Computed values

Crystal  System  Theory  Remark  Initial-state O 1s binding energy relative to the average for oxygen in the defect-free film [eV]  ΔEB(O 1s, initial state) with respect to the same site in the defect-free cell [eV]
low-density amorphous InGaZnO4 (5.53 g/cm³)  O atom (bonded to 3 In and 1 Ga; 3.49 Å from the defect) at an O vacancy (charge 0; the missing O was bonded to 3 In and 1 Ga; nearest metals In at 1.5 Å, Ga at 1.8 Å, In at 2.6 Å, In at 2.7 Å and Ga at 3.2 Å)  r2SCAN  not checked against measurements; a learned potential made the glass; includes a lasting rearrangement of the glass; with the core hole its sign may differ  0.25  0.25